DFT results

AgHgUBr6 (P-31c) was studied in r2SCAN+rVV10, where its mean net atomic charge of Ag from Bader analysis equals 0.53 e, its mean net atomic charge of Hg from Bader analysis equals 0.71 e, its mean net atomic charge of U from Bader analysis equals 2.08 e and its mean net atomic charge of Br from Bader analysis equals -0.55 e.
Within r2SCAN+rVV10, C8H11FN6O7 (Cc) is found to have an average volume per atom of 8.9 Å^3/atom.
Within r2SCAN+U, Na2YPuO6 (R3) is found to have a hull distance of 49 meV per atom and a density of 5.73 g/cm3.
Cs2TlNi2F7 (I4/mmm) was studied in r2SCAN+U, where its effective mass of electrons in the (001) plane equals 2.2 m0.
Within r2SCAN+U, BaCrF5 (P212121) is found to have an absolute value of eQV_zz/h at the chromium nucleus of 9.02 MHz and a frequency of the uppermost Cr NQR line of 4.52 MHz.
Cr5MnCo6 (Cmmm) was studied in DFT-r2SCAN, where its formation enthalpy equals 0.13 eV per atom.
Ba2MgIn3Ge4 (P-4m2) was studied in DFT-r2SCAN, where its reflectance (λ = 450 nm) equals 56 %, its reflectance (λ = 550 nm) equals 52 %, its reflectance (λ = 633 nm) equals 49 % and its reflectance (λ = 650 nm) equals 49 %.
Within DFT-r2SCAN, Y4FeSn (P-1) is found to have a net magnetization of 0.15 μB/atom.
SrNiIrAl5 (Imm2) was studied in DFT-r2SCAN, where its average volume per atom equals 18.2 Å^3/atom.
Within DFT-r2SCAN, bcc Al is found to have a formation enthalpy of 0.11 eV per atom.
Within r2SCAN+U, K2Ni2(SO4)3 (P213) is found to have a d ln M/d ln V of -0.02 and a bulk modulus of 67.0 GPa.
Fe2Ni9Ga (P4/mmm) was studied in DFT-r2SCAN, where its imaginary part of the interband dielectric function at 3 eV equals 13 and its imaginary part of the interband dielectric function at 5 eV equals 5.2.